Computed values

HSE06 gives O vacancy in the vicinity of the a-InGaZnO₄/a-SiO₂ interface (layer: amorphous InGaZnO₄, distance from interface 2: 6.3 Å, bonded atoms: 2 In + 2 Zn) (remark: one site in one model; one charge is only metastable; the glass itself may hold the carrier; not converged with the cell's size; an unsure charge correction; a lower structure may be missing; this method missed its lab check) a transition level above valence band of amorphous InGaZnO4 (+2/0) of 3.09 eV, a transition level below conduction band of amorphous InGaZnO4 (+2/0) of -0.47 eV, a transition level above valence band of amorphous SiO2 (+2/0) of 4.27 eV and a transition level below conduction band of amorphous SiO2 (+2/0) of 3.20 eV.
TASK predicts that an O vacancy with added H and F near the interface of amorphous Al2O3 on amorphous InGaZnO4 (0.4 Å into the amorphous Al2O3 from interface 2) (remark: one site in one model; includes a wider rearrangement of the stack; the same calculation in HSE06 missed its lab check) has a transition level above valence band of amorphous InGaZnO4 (+2/0) of 1.94 eV.